Calculated properties

amorphous InGaZnO4 with a low mass density of 4.75 g cm⁻³, O atom (neighbours Ga at 1.81 Å (which has 4 O), Ga at 1.86 Å (4 O), In at 2.08 Å (5 O)), defect-free, melt-quenched sample 4, broadened by 1 eV, energy scale aligned to the experimental peak of ZnO by LAK with a full core hole on r²SCAN geometries (remark: not checked against measurements; a learned potential made the glass) -> O K-edge XAS peak cross-section (1st of 3 peaks) 1.19 Mb, absolute height of the 2nd of 3 peaks in the oxygen K-edge absorption spectrum 0.82 Mb, σ_abs at the 3rd of 3 O K-edge peaks 0.37 Mb
gas-phase reaction MoF6 + cyclo[NHSiH2NHSiH2] → Mo(cyclo[NSiH2NHSiH2])F5 + HF, second reactant: a molecular model of a silazane ring of two Si; surface modeled: silicon nitride by ωB97X-D3(BJ) (remark: a structure keeps a stray imaginary mode) -> ΔS‡(298 K, 1 bar) relative to separated reactants on the singlet surface -169.8 J/(mol K), ΔE_ZPE (singlet TS minus separated reactants) -0.4 kJ mol⁻¹